DFT results

ωB97X-D3(BJ) gives gaseous thd⁻ (singlet, anion of: the neutral radical of the 2,2,6,6-tetramethyl-3,5-heptanedionato ligand) a Hirshfeld group charge of CH of -0.18 e.
ωB97X-D3(BJ) predicts that gaseous HCN (name: hydrogen cyanide) has a Hirshfeld group charge of CH of 0.21 e and a Hirshfeld partial charge on nitrogen of -0.21 e.